DFT results

The nitrogen–nitrogen complex (NO–NO) in α-quartz silica (charge +1, spin 1/2, about C1 symmetry, nucleus: O with 2 Si at 1.59 to 1.63 Å, 2.74 Å from the atom with the most spin) was studied in HSE, where its ¹⁷O principal hyperfine coupling constant (smallest in magnitude) equals -3.23 MHz, its intermediate-magnitude principal value of the ¹⁷O hyperfine tensor equals -3.42 MHz, its ¹⁷O A-tensor eigenvalue of largest magnitude equals -9.87 MHz and its core-polarisation term of the isotropic ¹⁷O HFCC equals 1.51 MHz.
The vacancy–vacancy complex (VHf–VO) in hafnium oxide in Pca21, no. 29 (charge -3, spin 1/2, on the O site with 3 Hf at a mean 2.10 Å, about C1 symmetry, nucleus: O with 2 Hf at 1.93 to 1.99 Å, 3.16 Å from the atom with the most spin) was studied in HSE (remark: the electron may be partly the host's own), where its ¹⁷O principal hyperfine coupling constant (smallest in magnitude) equals -8.80 MHz, its intermediate-magnitude principal value of the ¹⁷O hyperfine tensor equals -8.95 MHz, its ¹⁷O A-tensor eigenvalue of largest magnitude equals -13.3 MHz and its core-polarisation term of the isotropic ¹⁷O HFCC equals 0.96 MHz.
C on Al's site next to interstitial O in alpha-Al2O3 in R-3c (charge +2, spin 1/2, about C1 symmetry, nucleus: O with 3 Al at 1.86 to 1.93 Å and 1 O at 2.08 Å, with the most spin) was studied in HSE, where its ¹⁷O principal hyperfine coupling constant (smallest in magnitude) equals 56.7 MHz, its intermediate-magnitude principal value of the ¹⁷O hyperfine tensor equals 57.1 MHz, its ¹⁷O A-tensor eigenvalue of largest magnitude equals -312 MHz and its core-polarisation term of the isotropic ¹⁷O HFCC equals 103 MHz.
Interstitial nitrogen (N(i)) in HZO in Pc, no. 7 (polar orthorhombic phase, Hf and Zr in alternate (001) planes, charge -2, spin 1/2, about C1 symmetry, nucleus: O with 1 N at 2.05 Å, 3 Zr at 2.12 to 2.75 Å and 1 Hf at 2.14 Å, part of the defect, 2.05 Å from the atom with the most spin) was studied in HSE (remark: this charge is never the stable one), where its ¹⁷O principal hyperfine coupling constant (smallest in magnitude) equals -54.8 MHz, its intermediate-magnitude principal value of the ¹⁷O hyperfine tensor equals -55.2 MHz, its ¹⁷O A-tensor eigenvalue of largest magnitude equals -157 MHz and its core-polarisation term of the isotropic ¹⁷O HFCC equals 28.5 MHz.